Calculations on ScTaO4 (space group Cmmm) with SevenNet-0 (machine-learned potential) yield an E_f of -3.20 eV/atom.